Calculated properties

Formula & Symmetry & Case & Functional & Vacuum work function [eV] \\
\hline
Y$_3$GeTe$_2$ & P-3m1, #164 & (11-20) surface plane, 8.5 Å thin film & GGA-PBEsol & 3.49 \\